Simulation summary

## elementary step AlHI* + * → AlH* + I* on Al3Ta(110) with Al termination
harmonic transition-state theory on optB88-vdW//rev-vdW-DF2 results
remark: the same calculation in rev-vdW-DF2 missed its lab check on barriers
log₁₀ of the forward rate constant k_f (s⁻¹) at 200 °C: 8.5
log₁₀ of the forward rate constant k_f (s⁻¹) at 300 °C: 9.2
log₁₀ of the forward rate constant k_f (s⁻¹) at 400 °C: 9.7
log10 of the backward rate constant in site⁻¹ s⁻¹ at 300 °C and unit coverages: 11.6

## CH2CH2CHCHCH ring adsorbed on Co/Si-terminated CoSi(100)
optB88-vdW//rev-vdW-DF2 results
remark: the same calculation in rev-vdW-DF2 missed its lab check
E_form using CH4 gas and H2 gas as references: 3.82 eV